## O-covered TiN(111) (1 ML O in the sites the next N layer would occupy), 1/3 of the O carrying H, reaction Mo(PhEt)2 → MoC8H10(H)* + C8H10* (addition of the surface's O-H to its PhEt ligand and its Mo, with what it took from the surface in brackets, in which further bonds part too; Mo(PhEt)2 = bis(ethylbenzene)molybdenum), 1.62 nm² cell
rev-vdW-DF2//r²SCAN+rVV10 results
remark: r2SCAN+rVV10 missed its lab check on barriers
activation energy Ea referenced to the adsorbed state: 2.07 eV
ΔE‡ relative to the separated reactants: 0.88 eV

## amorphous HfO₂ with 6.7×10¹⁴ OH/cm², reaction C11H19O2* + H2O → Hthd + OH* at a full inhibitor layer of 2,2,6,6-tetramethyl-3,5-heptanedione (enol) (bound by Hthd + OH* → C11H19O2* + H2O; 1.7 per nm²), 1.19 nm² cell
HSE06-D3(BJ)//r²SCAN+rVV10 results
remark: r2SCAN+rVV10 missed its lab check on layers' densities and losses; crowded by its periodic images; one patch of a glass that a learned potential made
activation energy Ea referenced to the adsorbed state: 1.91 eV
ΔE‡ relative to the separated reactants: 0.89 eV

## NH₂-terminated α-cristobalite SiO₂(101) (4.9 NH₂/nm²), reaction N-H* + Hf(MeCp)2Me(OMe) → N-Hf(MeCp)2Me* + MeOH (Hf(MeCp)2Me(OMe) = methoxo(methyl)bis(methylcyclopentadienyl)hafnium), 1.63 nm² cell
r²SCAN+rVV10 results
remark: this method missed its lab check on barriers; the slab has a lower form; the surface is metastable, as it has a lower form
activation energy Ea referenced to the adsorbed state: 1.22 eV
ΔE‡ relative to the separated reactants: 0.26 eV